Simulation summary

Formula, Symmetry, Functional, Result
Cu3Si2, No. 166, r²SCAN, mean Bader charge on copper atoms -0.04 e; mean Bader charge on silicon atoms 0.06 e
Re3CrSc2, No. 166, r²SCAN, mean Bader charge on scandium atoms 1.56 e; mean Bader charge on chromium atoms 0.27 e; mean Bader charge on rhenium atoms -1.13 e
PbSr2Cl6, No. 136, r2SCAN+rVV10, mean Bader charge on strontium atoms 1.64 e; mean Bader charge on lead atoms 1.37 e; mean Bader charge on chlorine atoms -0.78 e
Pd3Mg2Sr, No. 191, r²SCAN, mean Bader charge on strontium atoms 1.37 e; mean Bader charge on magnesium atoms 1.48 e; mean Bader charge on palladium atoms -1.45 e
RhMn8Nb3, No. 156, r²SCAN, mean Bader charge on niobium atoms 0.72 e; mean Bader charge on manganese atoms -0.15 e; mean Bader charge on rhodium atoms -0.99 e
Cu2RbBr2Cl, No. 63, r2SCAN+rVV10, mean Bader charge on rubidium atoms 0.86 e; mean Bader charge on copper atoms 0.52 e; mean Bader charge on bromine atoms -0.62 e; mean Bader charge on chlorine atoms -0.67 e
Ag3F4, No. 139, r²SCAN, mean Bader charge on silver atoms 0.93 e; mean Bader charge on fluorine atoms -0.70 e
RhF3, No. 36, r²SCAN, mean Bader charge on rhodium atoms 1.74 e; mean Bader charge on fluorine atoms -0.58 e